Ge dangling bond with two Ge and one O back bonds near the Ge(001)/Al2O3 interface, 0.9 Å into the Ge from interface 1, the upper (001) face of Ge against Al2O3, total charge 0, reaction: Ge• + HCl → Ge-Cl + H by hybrid DFT (HSE06) (remark: one path at one site in one model; the released atom ends up bonded, not free; not checked against measurements) => ΔE_IS vs. DB⁰ + HCl(g) 0.72 eV, apparent activation energy relative to the separated neutral dangling bond and gas-phase HCl 0.95 eV, ΔE_FS vs. DB⁰ + HCl(g) -0.24 eV